## the reaction O2* → 2 O* on Ru(0001) precovered with 1.3 dmbd per nm², 1.59 nm² cell, dmbd: 2,3-dimethylbutadiene
harmonic transition-state theory on RPBE//rev-vdW-DF2 results
log10 of the backward rate constant in s⁻¹ (300 °C, per site at unit coverages): -18.5

## acac_ad + CH3CH2OH_ad → Hacac_ad + CH3CH2O_ad on the (111) surface of Rh, Hacac: acetylacetone (enol), acac: acetylacetonate
harmonic transition-state theory on optB88-vdW//rev-vdW-DF2 results
remark: the same calculation in rev-vdW-DF2 missed its lab check on barriers
log10 of the backward rate constant in s⁻¹ (300 °C, per site at unit coverages): 11.7

## decomposition step of surface-bound cyclic CH2CHCHCH2CHCHCHCH to cyclic CH2CHCHCHCHCHCHCH plus adsorbed H on Cu(111)
harmonic transition-state theory on RPBE//rev-vdW-DF2 results
log10 of the backward rate constant in s⁻¹ (300 °C, per site at unit coverages): 8.3
log10 of the reaction probability per collision from the gas (300 °C): -17.5

## acac loss from adsorbed SiI2OC(CH3)(CHC(CH3)(O)), giving acac* + SiI2*, on Co/Si-terminated CoSi(100), acac: acetylacetonate
harmonic transition-state theory on r2SCAN+rVV10//rev-vdW-DF2 results
remark: the same calculation in rev-vdW-DF2 missed its lab check on barriers; the barrier may be too low, as DFT didn't follow the whole path; the slab's lower magnetic state isn't used
log10 of the backward rate constant in s⁻¹ (300 °C, per site at unit coverages): 3.9

## the reaction Al(CH3)2* + MoO2Cl2* → Al(CH3)2Cl* + MoO2Cl* on Mo(111)
harmonic transition-state theory on r2SCAN+rVV10//rev-vdW-DF2 results
remark: the same calculation in rev-vdW-DF2 missed its lab check on barriers
log10 of the backward rate constant in s⁻¹ (300 °C, per site at unit coverages): 7.3

## surface reaction SiIN(CH3)2_ads → SiN(CH3)2_ads + I_ads on C54-type TiSi2(131) terminated by both Si and Ti atoms (axis convention a < b < c)
harmonic transition-state theory on r2SCAN+rVV10//rev-vdW-DF2 results
remark: the same calculation in rev-vdW-DF2 missed its lab check on barriers; the barrier may be far too high, as the path may not begin at the reactant's lowest pose; the path may not begin at the reactant's pose; the saddle is mainly another motion than the bond's breaking
log10 of the backward rate constant in s⁻¹ (300 °C, per site at unit coverages): -2.9

## decomposition of adsorbed SiBrN(CH3)2 to adsorbed SiN(CH3)2 and adsorbed Br on the silicon-terminated (10-11) face of hexagonal MoSi2
harmonic transition-state theory on r2SCAN+rVV10//rev-vdW-DF2 results
remark: the same calculation in rev-vdW-DF2 missed its lab check on barriers; the surface itself rearranges
log10 of the backward rate constant in s⁻¹ (300 °C, per site at unit coverages): 2.8

## Ta(NH2)Br4* dissociation into TaBr4* + NH2* on the nitrogen-terminated (10-11) surface of ε-TaN
harmonic transition-state theory on rev-vdW-DF2 results
remark: this method missed its lab check on barriers; only an estimate, as no saddle converged; a reactant or product has no intact minimum
log10 of the backward rate constant in s⁻¹ (300 °C, per site at unit coverages): -3.2

## SiFI2_ads → SiFI_ads + I_ads on silicon-terminated TaSi2(10-12)
harmonic transition-state theory on rev-vdW-DF2 results
remark: this method missed its lab check on barriers; the surface itself rearranges
log10 of the backward rate constant in s⁻¹ (300 °C, per site at unit coverages): 8.8

## the reaction SiClN(C(CH3)(NCH(CH3)2))(CH(CH3)2)* → SiN(C(CH3)(NCH(CH3)2))(CH(CH3)2)* + Cl* on Ni/Si-terminated NiSi(111)
harmonic transition-state theory on optB88-vdW//rev-vdW-DF2 results
remark: the same calculation in rev-vdW-DF2 missed its lab check on barriers
log10 of the backward rate constant in s⁻¹ (300 °C, per site at unit coverages): 3.2

## SiH2F_ads → SiHF_ads + H_ads on silicon-terminated NbSi2(10-12)
harmonic transition-state theory on optB88-vdW//rev-vdW-DF2 results
remark: the same calculation in rev-vdW-DF2 missed its lab check on barriers; the surface itself rearranges; further bonds break past the saddle
log10 of the backward rate constant in s⁻¹ (300 °C, per site at unit coverages): 7.6

## loss of one F atom from adsorbed SiH2F2 to the Ir(211) surface, leaving SiH2F* and F*
harmonic transition-state theory on rev-vdW-DF2 results
remark: this method missed its lab check on barriers; a pose with a barely broken bond is lower; it probably has a faster way to split
log10 of the backward rate constant in s⁻¹ (300 °C, per site at unit coverages): 6.0

## P2(ads) → 2 P(ads) on mixed-terminated (Al/Rh) RhAl(110)
harmonic transition-state theory on r2SCAN+rVV10//rev-vdW-DF2 results
remark: the same calculation in rev-vdW-DF2 missed its lab check on barriers
log10 of the backward rate constant in s⁻¹ (300 °C, per site at unit coverages): 6.9

## the reaction Mo(N(CH3)2)(NH)* → Mo(NH)* + N(CH3)2* on Mo/N-terminated β-Mo2N(001)
harmonic transition-state theory on RPBE//rev-vdW-DF2 results
remark: the program warned about an electronic state
log10 of the backward rate constant in s⁻¹ (300 °C, per site at unit coverages): 6.8

## reaction CuI* + Al* → AlI* + Cu* on Al-terminated θ-CuAl2(001)
harmonic transition-state theory on optB88-vdW//rev-vdW-DF2 results
remark: the same calculation in rev-vdW-DF2 missed its lab check on barriers; the surface itself rearranges; the saddle is only one stage's, and another may be higher; DFT didn't follow the whole path
log10 of the backward rate constant in s⁻¹ (300 °C, per site at unit coverages): 13.1

## Al(CH3)2* + TaBr5* → Al(CH3)2Br* + TaBr4* on Al3Ta(110) (Al termination)
harmonic transition-state theory on rev-vdW-DF2 results
remark: this method missed its lab check on barriers
log10 of the backward rate constant in s⁻¹ (300 °C, per site at unit coverages): 0.2